Crystal	Space group	Case	Functional	Remark	Result
clean W(110) surface	-	bis(ethylbenzene)molybdenum adsorbed on a full inhibitor layer of ethanol (bound by EtOH → C2H5O* + ½ H2; 6.7 per nm²), 1.48 nm² surface unit cell	rev-vdW-DF2//r2SCAN+rVV10	not checked against measurements	molecular adsorption energy (negative if bound) -0.63 eV
Ag	Fm-3m	adsorbed atomic Cl on the (111) surface, unreconstructed, with the B step (close-packed, with a triangular microfacet), on the vicinal (332) surface with terraces 13.2 Å wide, one Cl per 8.6 Å of step, with Cl at the step, in an hcp hollow, bonded to 1 Ag of the step's edge and 2 Ag of the terrace	RPBE on rescaled PBEsol geometries	not checked against measurements	energy relative to its best terrace site -0.03 eV
BN	F-43m	hydrogen interstitial defect (H<sub>i</sub>), in the q = -1 charge state	DFT-r2SCAN	such values missed their lab check, which had only other elements	initial-state B 1s binding-energy shift from the perfect crystal (one atom 1.2 Å from the defect's centre) -1.34 eV; initial-state B 1s binding-energy shift from the perfect crystal (mean over 3 atoms 1.6 Å from the defect's centre) -0.41 eV; initial-state B 1s binding-energy shift from the perfect crystal (mean over 5 atoms 3.0 Å from the defect's centre) -0.67 eV; initial-state B 1s binding-energy shift from the perfect crystal (mean over 3 atoms 3.9 Å from the defect's centre) -0.85 eV
a-InGaZnO<sub>4</sub> (cooling rate 270 K/ps)	-	H atom (of a hydroxyl; nearest O at 1.030 and 1.47 Å; its O has Zn at 1.98 Å (which has 4 O), Zn at 1.99 Å (5 O), In at 2.13 Å (5 O)) at interstitial H (charge +1; as a hydroxyl; nearest metals Zn at 2.4 Å, Zn at 2.5 Å, Zn at 2.6 Å, Ga at 2.6 Å and In at 2.6 Å)	HSE06 on r2SCAN geometries	such values missed their lab check, which had only other elements; a learned potential made the glass	quadrupole coupling C_Q of ²H 0.129 MHz; field-gradient asymmetry η 0.09
monoclinic HfO2	P21/c	interstitial H, in its lowest form at each charge	DFT-r2SCAN	not checked against measurements	transition level above valence band (+1/-1) 3.24 eV; pressure coefficient of the transition level's height above the valence band (+1/-1) 13 meV/GPa; pressure coefficient of the transition level's depth below the conduction band (+1/-1) -8 meV/GPa
HfO<sub>4</sub>Zr	Pc	platinum on the hafnium site (Pt<sub>Hf</sub>), net magnetization 1 μB (q = -5), 0 μB (q = -6)	r2SCAN + one-dimensional multiphonon theory with HSE06 coupling	it has rearranged away from the named sites; one charge is never the lowest (negative U); an unsure charge correction; the repulsion is overstated; such values missed their lab check badly, and real capture can be far faster	direct multiphonon capture cross-section at 300 K (electron capture at charge -5) 1.3e-22 cm²
gaseous N2H	-	name: diazenyl radical	CCSD(T)//ωB97X-D3(BJ)	not checked against measurements; the neutral has a lower form	vertical ionization energy 9.13 eV; adiabatic electron affinity (the anion is in loosely held pieces) 1.17 eV
α-Ge	-	silicon on a lattice site adjacent to a hydrogen interstitial defect (Si<sub>Ge</sub>–H<sub>i</sub>), at the measured lattice, charge -1, C3v symmetry, local vibrational mode: the 3rd highest of 3, 2-fold degenerate	DFT-r2SCAN	the cell may be too small	isotope shift of the harmonic wavenumber (³⁰Si in place of ²⁸Si at the defect's Si) -11.1 cm-1
CH<sub>3</sub>NH<sub>2</sub>* → CH<sub>2</sub>NH<sub>2</sub>* + H* on N/Ti-terminated TiN(100)	-	-	harmonic transition-state theory on rev-vdW-DF2	this method missed its lab check on barriers	log10 of the forward rate constant in s⁻¹ (200 °C) -3.4; log10 of the forward rate constant in s⁻¹ (300 °C) -0.7; log10 of the forward rate constant in s⁻¹ (400 °C) 1.2; log10 of the backward rate constant in s⁻¹ (300 °C, per site at unit coverages) 7.6; log10 of the reaction probability per collision from the gas (300 °C) -9.0
one Na atom on a free-standing octahedral (1T) PtSe<sub>2</sub> monolayer missing one Se atom from its upper face	-	-	RPBE on r2SCAN+rVV10 geometries	the same calculation in r2SCAN+rVV10 missed its lab check	binding energy (at its deepest site, against the free atom, positive if bound) 1.97 eV; energy relative to the free atom (at the transition state for passing through) 0.78 eV; energy relative to an adatom on the pristine sheet (at its deepest site) -0.75 eV; energy relative to an adatom on the pristine sheet (at the transition state for passing through) 2.01 eV
(001)-oriented ferroelectric KNbO<sub>3</sub> film (P4mm) sandwiched between short-circuited VN(001) electrodes	-	17 cation planes thick, ending in KO, rock-salt VN strained to fit the film, abrupt single-domain model, polarity named as it started, planes counted from the interface that the polarization points away from	r2SCAN+rVV10	not checked against measurements; the film lost most of its polarization as it relaxed	mean cation Bader charge in cation plane 13 0.83 e; mean cation Bader charge in cation plane 14 2.79 e; mean cation Bader charge in cation plane 15 0.83 e; mean cation Bader charge in cation plane 16 2.72 e; mean cation Bader charge in cation plane 17 0.81 e
amorphous Ta<sub>2</sub>O<sub>5</sub> surface with an OH density of 4.7 nm⁻²	-	reaction O-H* + Mo(cht)(CO)3 → O-Mo(CO)3(cht·H)* (Mo(cht)(CO)3 = tricarbonyl(cycloheptatriene)molybdenum), 1.27 nm² supercell, gas pressure 10 Pa	transition-state theory on optB88-vdW//r2SCAN+rVV10	r2SCAN+rVV10 missed its lab check on sticking probabilities; one patch of a glass that a learned potential made; the saddle may be that of another motion; the slab has a lower form; with estimated vibrations	Arrhenius activation energy of the reaction from the adsorbed state (250 °C) 1.28 eV; log10 of the rate constant of the reaction from the adsorbed state in s⁻¹ (250 °C) 0.5; log10 of the reverse rate constant in s⁻¹ (250 °C) 5.4; log10 of the forward rate per site in s⁻¹, ignoring the reverse reaction (250 °C) -0.4
tetragonal (P42/nmc) Hf<sub>0.5</sub>Zr<sub>0.5</sub>O<sub>2</sub>:Ga with Ga at a cation-site fraction of 6.25% and compensating V_O at an O-site fraction of 1.56%	-	epitaxially strained to the (001) plane of the polar phase at -2% biaxial strain, in its own lowest-energy orientation, single Hf<sub>15</sub>Zr<sub>15</sub>Ga<sub>2</sub>O<sub>63</sub> SQS	HSE06 on r2SCAN+rVV10 geometries	not checked against measurements; the tetragonal cell is distorted, and is tetragonal only on average	theoretical band gap (counting any defect levels) 5.74 eV
monoclinic (P21/c) HfO2 with Ca on 3.12% of the cation sites and compensating vacancies on 1.56% of the O sites	-	clamped to the polar phase's (001) plane at +1% biaxial strain, in its own lowest orientation, one quasi-random Hf31CaO63 cell	HSE06 on r2SCAN+rVV10 geometries	not checked against measurements	theoretical band gap (counting any defect levels) 5.45 eV
gaseous ZnMe(OAc)	-	name: (acetato)(methyl)zinc	ωB97X-D3(BJ)	-	Hirshfeld charge on the Zn atom 0.57 e; Hirshfeld charge on the methyl ligand -0.21 e; Hirshfeld charge on the acetato ligand -0.36 e
Al-doped, O-deficient anatase TiO<sub>2</sub> (2 Al_Ti + 1 V_O in 16 f.u.)	-	one quasirandom arrangement, vanishing stress tensor, sp. gr. P1	r2SCAN+rVV10	not checked against measurements	mean bond length of Ti 1.932 Å; effective coordination number of Ti 5.7; mean bond length of Al 1.868 Å; effective coordination number of Al 5.5